First-principles data

Formula & Symmetry & Functional & Result & measured \\
\hline
Ac₇Pt₄As₆ & R3̄m & the learned potential PET-MAD, at its own relaxed structure and not DFT's & equilibrium volume predicted by a machine-learned interatomic potential 28.03 Å³ per atom; formation energy after relaxation with a machine-learned potential only -1.471 eV atom⁻¹; ML-predicted energy above hull at the ML-relaxed geometry 6 meV atom⁻¹ & - \\
Cs₂InBi & Ibca & HSE06 hybrid DFT & theoretical band-gap energy 0.55 eV & - \\
Pb3Al3SbSi2O14 & P321 & DD-r²SCANH with spin-orbit coupling & theoretical band-gap energy 5.02 eV & - \\
InSbSe3 & R3m & rev-vdW-DF2 & calculated density 5.47 g/cm³; formation energy with respect to competing phases 41 meV atom⁻¹ & InSbSe3 (α, orthorhombic): density 6.07 g/cm³ \\
KCoF₄ & Cmcm & r²SCAN+U & theoretical smallest direct band-gap energy E_g,dir 2.74 eV & - \\
CuMgN & I4/mmm & HSE06 hybrid DFT & ΔE_f -0.37 eV atom⁻¹ & - \\
Rb₃AgSe & Pnma & r2SCAN meta-GGA & calculated density 2.96 g/cm³; formation energy with respect to competing phases 145 meV atom⁻¹; atomisation energy per atom 2.14 eV atom⁻¹ & - \\
ZnSc₂S₄ thiospinel & - & HSE06 hybrid DFT & ΔE_f -1.81 eV atom⁻¹ & - \\
Ti₆Al₇ & R3̄m & r2SCAN meta-GGA & ΔE_f -0.41 eV atom⁻¹ & - \\
MgNi₃O₄ & Pm3̄m & r²SCAN+U & calculated density 5.99 g/cm³; formation energy with respect to competing phases -4 meV atom⁻¹ & - \\
ScCr(BO3)2 & R-3 & r2SCAN meta-GGA & mean atomic volume 9.3 Å³ per atom & - \\
K2GeBr6 & Fm-3m & r2SCAN meta-GGA & high-frequency dielectric constant ε_∞ (r2SCAN) 3.63 & - \\
AgVF7 & P-1 & r²SCAN+U & magnetic moment per atom 0.00 μB per atom & - \\
KLaTc2O6 & Cmmm & r2SCAN meta-GGA & ΔE_f -2.33 eV atom⁻¹ & - \\
V2CrP3 & P6322 & DFT (PBEsol) & ΔE_f -0.82 eV atom⁻¹ & - \\
PaOCl3 & P42/mnm & r²SCAN+rVV10 & calculated density 4.46 g/cm³; formation energy with respect to competing phases 35 meV atom⁻¹; atomisation energy per atom 5.37 eV atom⁻¹ & - \\
HfNiP & Pnma & r2SCAN meta-GGA & mismatch between the occupied parts of the Ni d band and the copper d band 0.38 eV & - \\
RbKGe₂Cl₆ & R3 & HSE06 hybrid DFT & theoretical band-gap energy 4.04 eV & - \\
Cs₃Se₂S & P6̄2m & HSE06 hybrid DFT & theoretical band-gap energy 1.94 eV & - \\
PbSiF₆ & P312 & DFT (PBE) & magnetic moment per atom 0.00 μB per atom & - \\
TaRhSb & Pnma & r2SCAN meta-GGA & center of gravity of the occupied Rh d-projected DOS -3.23 eV & - \\
Ra₂BaWO₆ & C2/m & r2SCAN meta-GGA & theoretical band-gap energy 3.01 eV & - \\
U₂O₃(AsO₄)(PO₄) & I4̄m2 & r2SCAN meta-GGA & theoretical band-gap energy 2.32 eV & - \\
KNa₂Zn₃P₃ & P6₃/mmc & r2SCAN meta-GGA & mean atomic volume 21.2 Å³ per atom & - \\